Simulation summary

formula  symmetry  case  method  remark  Co 2p core-level binding energy shift relative to interstitial Co in charge state -1 [eV]
4H-silicon carbide  P63mc, No. 186  Co substitutional on Si, 4H polytype, charge +1, on the Si site with 4 C at 1.89 to 1.90 Å, atom: Co with 4 C at 1.88 to 1.90 Å, part of the defect  PBEsol ΔSCF on r²SCAN geometries  such values missed their lab check, which had only other elements  3.60